Simulation summary

When Zn2Hg2SeTe3 in Cm is calculated with DFT (PBEsol) (remark: doubtful: it relaxed to a cell whose proportions differ from the given one's by over 8%), the calculated E_g is 0.00 eV.